SevenNet-l3i5 (machine-learned potential) run on Sn₇Ge₆PbSi₂ [Pm] finished: G_Hill = 15.15 GPa, modulus of elasticity (Hill average) = 41.34 GPa, highest phonon frequency at q = 0 for the cell used in the calculation = 330.1 cm^-1, mixing energy relative to Sn₇Ge₆Si₃ and Sn₇Ge₆Pb₃ in the Pm structure = 18.38 meV atom⁻¹, ν_VRH = 0.364, polycrystalline longitudinal sound velocity = 3.614 km/s
r²SCAN run on TaZrCrMo3 [R3m] (remark: without LO-TO splitting) finished: top zone-centre optical mode = 356 cm^-1
PET-OMat-S (machine-learned potential) run on LiRh₂Ga [Fm3̄m] finished: formation energy per atom = -0.53 eV/atom
r²SCANh run on Hf₂SnSSe₅ [Cm], uniaxially strained by +2% along [010] finished: theoretical minimum direct band gap = 1.205 eV
BLYP+D3 run on Al₂Se₂ClBr [Cm] finished: theoretical Eg = 3.13 eV
r²SCAN run on Ir3CuAl4 [P4/mmm], on the lattice of Co3CuAl4 finished: softest optical mode frequency at q = 0 (negative if unstable) = 95.43 cm^-1
PBEsol run on CdBe₄S₄Se [R3m] (remark: without LO-TO splitting) finished: top zone-centre optical mode = 632 cm^-1
HSE06+D3 run on ScSeCl [Pmmn] finished: mean atomic volume = 25.4 Å³/atom